Computed values

Co2NbMoS6 [R-3m] was studied in r²SCAN+rVV10, where its ΔE_f equals -0.86 eV/atom.
NiIr7 intermetallic [No. 225] was studied in r2SCAN meta-GGA, where its ΔE_f equals 0.01 eV/atom.
yttrium bismuth oxide (Y2BiO5) [No. 71] was studied in r²SCAN+rVV10, where its ΔE_f equals -2.71 eV/atom.
Within r2SCAN meta-GGA, lanthanum gold indium oxide (LaAu2InO4) [No. 60] is found to have a ΔE_f of -1.72 eV/atom.